| formula | space group | case | theory | remark | result |
|---|---|---|---|---|---|
| amorphous Si3N4 with 4.3 NH2 and 4.3 NH per nm² | - | reaction [C2H3O2]* + HfCp2Me2 → Me* + [C2H3O2]Hf(C5H5)2Me (HfCp2Me2 = bis(cyclopentadienyl)dimethylhafnium) at a full inhibitor layer of acetic acid (bound by AcOH + NH2* → C2H3O2* + NH3; 4.3 per nm²), less one molecule per cell,, 1.16 nm² cell, gas at 10 Pa | transition-state theory on rev-vdW-DF2//r2SCAN+rVV10 | not checked against measurements; its edge-sharing tetrahedra may be unusually reactive; one patch of a glass that a learned potential made; the slab has a lower form; with estimated vibrations | log10 of the rate constant from the adsorbed state in s⁻¹ at 250 °C -9.4 |
| 5-layer stack of WSe2 in AbA BcB CbC BcB AbA stacking | - | stacking written from the bottom layer up, anion sites capitalized | optB86b-vdW | not checked against measurements | energy of the valence band top measured from the vacuum level above -5.008 eV; conduction band minimum relative to the top vacuum level -3.943 eV |
| amorphous Al2O3 on amorphous InGaZn4O7 | - | Zn atom (bonded to 3 O at 1.97 to 2.09 Å and 1 C at 2.04 Å; bonded to the added C; 3.8 Å into the amorphous InGaZn4O7 from the interface) at C on O's site with added H (charge 0; spin moment 1 μB; 1.4 Å into the amorphous InGaZn4O7 from the interface) in a stack | HSE06 ΔSCF | atoms' shifts narrowly missed their lab check; one small model of the interface; the mean of any spin-split line; includes a wider rearrangement of the stack; a lower structure may be missing | Zn 2p BE shift vs. the same atom without the defect 0.09 eV |
| amorphous HfO2 with 6.7 OH per nm² | - | reaction O-H* + HfCl4 → O-HfCl3* + HCl at a full inhibitor layer of 2,2,6,6-tetramethyl-3,5-heptanedione (enol) (bound by Hthd + OH* → C11H19O2* + H2O; 1.7 per nm²), less one molecule per cell,, 1.19 nm² cell, gas at 10 Pa | transition-state theory on optB88-vdW//r2SCAN+rVV10 | not checked against measurements; an unconfirmed saddle; one patch of a glass that a learned potential made; with estimated vibrations | Arrhenius activation energy for reaction from the adsorbed state (250 °C) 0.57 eV; log10 of the rate constant from the adsorbed state in s⁻¹ at 250 °C 7.7; log10 of the reactive sticking probability at 250 °C 0.0 |
| removal of CO from gaseous RuF(CO) to leave RuF | - | - | B2GP-PLYP-D3(BJ)//ωB97X-D3(BJ) | not checked against measurements | energy required to break the bond at T = 0 K 2.11 eV |
| free-standing rock-salt (Fm-3m) MgO(100) slab with 8 cation layers | - | cell: 2×2, cell area: 35 Å², NH3 uptake: 2 per face per cell | r2SCAN+rVV10 | not checked against measurements; sensitive to the arrangement of H; the k-mesh can miss a band edge | average bulk-based EA of the two surfaces -2.19 eV |
| single Ta-for-Ru substitution in the uppermost atomic plane of Ru(0001) | - | - | rev-vdW-DF2 | this method missed its lab check on pure metals | Ta_Ru defect formation energy with chemical potentials from solid Ta and solid Ru -0.98 eV; segregation energy E_seg with respect to the same type of site at a depth of 4.2 Å (negative if this site is favoured) -0.35 eV |
| Hf(NMe2)4 adsorbed on hydroxylated hexagonal La2O3(0001), with 10.0 OH per nm² | - | molecularly adsorbed at 0.83 per nm² | RPBE-D3//r2SCAN+rVV10 | not checked against measurements; one of several forms of this termination; the surface is metastable, as it has a lower form | adsorption energy (negative if bound) -1.93 eV |
| a-InGaZnO4 at a low density of 4.75 g/cm³ | - | Ga atom (neighbours O at 1.82, 1.83, 1.83 and 1.84 Å; nearest metal Zn at 2.73 Å), defect-free, melt-quenched sample 3 | DFT (r2SCAN) | not checked against measurements; a learned potential made the glass | Ga 1s XPS binding energy shift (initial-state approximation) referenced to the mean of all Ga sites in the defect-free film -0.37 eV |
| α-quartz SiO2 | P3221 | P on Si's site, net spin 0 μB at charge +1 and 1 μB at charge 0 | DFT (r2SCAN) | one charge is never the lowest (negative U); such barriers missed their lab check, and real ones can be far lower | classical hole-capture energy barrier from the crossing of the configuration-coordinate curves, initial charge 0 0.47 eV |
| clean (111) facet of Cu | - | reaction [C5H7O2]* + HfI4 → I* + [C5H7O2]HfI3* at a full inhibitor layer of acetylacetone (enol) (bound by Hacac → C5H7O2* + ½ H2; 2.7 per nm²), slab cell with a surface area of 1.48 nm² | rev-vdW-DF2//r2SCAN+rVV10 | not checked against measurements; a product has no bond to the surface, and might desorb | reaction energy with the products still adsorbed, referenced to the separated reactants -2.82 eV |
| the gas-phase ligand exchange TiF4 + SiH3N(CH3)2 → Ti(N(CH3)2)F3 + SiH3F | - | - | PW6B95-D3(BJ)//ωB97X-D3(BJ) | not checked against measurements | 298 K reaction enthalpy -12.6 kJ/mol |